First-principles data

Formula; Space group; Functional; Result
BaPbSr; F-43m, #216; HSE06 hybrid DFT; conduction-band effective mass 0.13 m_e
MoW2Co; Ama2; DFT (PBEsol); "energy of mixing ΔE_mix (reference states: Mo3Co and W3Co, both in space group Pm-3n) -3.97 meV per atom; ν_VRH 0.298; polycrystalline longitudinal elastic wave velocity vl 5.577 km/s; transverse acoustic velocity vT in polycrystalline form 2.990 km/s; Debye temperature derived from elastic moduli 409.3 K"